rev-vdW-DF2 run on solid Zn(C10H22N2)Cl2 (C10H22N2 has SMILES CN(C)C1CCCCC1N(C)C), molecular crystal, space group P21/c, 4 formula units per primitive cell, an ordered model of a disordered crystal (remark: this method missed its lab check on differences between like compounds; this functional's sublimation energies depend on the pseudopotentials) finished: static sublimation energy (no vibrations) = 140.7 kJ/mol, sublimation enthalpy at 298 K (estimated as the static energy minus 2RT) = 135.8 kJ/mol, energy to separate the crystal into unrelaxed molecules = 151.6 kJ/mol, energy change of a free molecule on relaxing from its shape in the crystal = -10.9 kJ/mol